According to AM05, NbCo2 (No. 194) (-1.5% uniaxial deformation along [0001]) has an average DOS within approximately ±0.4 eV of the Fermi level of 1.441 states/eV per atom, a spin polarisation of the electronic states near the Fermi level of -6.50 % and a maximum local spin moment of 0.687 μB.
At the PBEsol level, In4Sb (No. 164) shows a mean atomic volume of 25.7 A^3/atom.
According to r2SCAN, Hg2Zn5S7 (No. 119) has an average electron effective mass of 0.18 m₀.
According to EAM (force field), Pt7Pd (No. 225) (remark: without LO-TO splitting) has a maximum zone-center phonon frequency (no LO-TO splitting) of 189 cm⁻¹.
According to r2SCAN+rVV10, ScGe2SbTe5 (P3m1) (-2% biaxial strain in the (0001) plane) has a lattice constant a of 4.120 Å, a length of lattice vector c of 17.35 Å, a crystal density of 6.184 g cm⁻³, a ⟨dNN⟩ of 2.901 Å, a minimum first-shell distance around Sc of 2.860 Å and a first-shell Sc bond distance (max.) of 3.007 Å.
According to PBEsol, Ta6FeSb2 (No. 189) has a K0 of 197 GPa.
At the r2SCAN level, Pb3MnBi2O9 (No. 164) shows a formation energy of -1.21 eV atom⁻¹.
At the LAK level, a sheet of ScSb3Se4Te2 (+1% uniaxial strain in its plane, at right angles to a shortest lattice vector) shows a calculated E_gap of 1.22 eV.
At the PBEsol level, RuCoNi2 (No. 44) (uniaxial [001] strain of +1.5%, laterally clamped) shows a magnetic moment of 0.81 μB/atom.
According to PET-OMAD-S (machine-learned potential), Sc3BiTe2 (No. 71) has a shear modulus (VRH average) of 37.53 GPa, a VRH Young's modulus of 96.09 GPa, a Poisson's ratio (Voigt–Reuss–Hill average) of 0.280, a vL (polycrystal) of 4.294 km/s, a S-wave velocity of the polycrystalline material of 2.373 km/s and a Debye temperature from elastic constants of 269.6 K.
At the LAK level, InAl2NSb2 (No. 8) shows an average DOS within approximately ±0.2 eV of the Fermi level of 0.219 states/eV per atom.
At the r2SCAN level, LaZrSbO6 (No. 149) shows a shear modulus (VRH average) of 55.76 GPa, a VRH Young's modulus of 147.4 GPa, a C11 of 257.5 GPa, a C12 of 130.1 GPa and a C13 of 95.06 GPa.
At the PBEsol level, NbNi7 (Fm-3m) shows a formation energy of -0.10 eV atom⁻¹.
According to r2SCANh, Zn2Si2PSb2As (No. 5) ((001) in-plane biaxial strain of +1.5%) has a calculated E_gap of 1.06 eV.
At the PBEsol level, AlSiO3 (No. 162) (ε_biax = +1.5% in the (0001) plane, all other strains zero) shows an average electron effective mass of 0.45 m₀.
According to MACE-MPA-0 (machine-learned potential), Y2Si2Se7 (No. 12) has a K0 of 34 GPa.
At the PBEsol+U level, sodium lanthanum titanate (NaLaTi2O6) (No. 146) shows a calculated E_gap of 2.52 eV.
According to PBEsol, Al2PAs (No. 123) has a Debye temperature from elastic constants of 458.5 K.
According to PBEsol, Al2Ga3N3As2 (No. 5) ((001) in-plane biaxial strain of -1.5%) has a mean atomic volume of 14.4 A^3/atom.
According to HSE06, Ge2H12B2N2 (No. 14) has a calculated E_gap of 5.10 eV.
According to PBEsol, YScTi2V2Ir4 (No. 21) has an average DOS within approximately ±0.2 eV of the Fermi level of 0.758 states/eV per atom.
According to SCAN, PdSiS (No. 29) (remark: doubtful: it includes the strain energy of another functional's geometry) has a formation energy of -0.62 eV atom⁻¹.
According to OFR2, ScMnFe2C (No. 123) has a mean atomic volume of 11.4 A^3/atom.
According to PET-OMAD-S (machine-learned potential), NbVRu3Si2 (No. 160) has a formation energy of -0.56 eV atom⁻¹.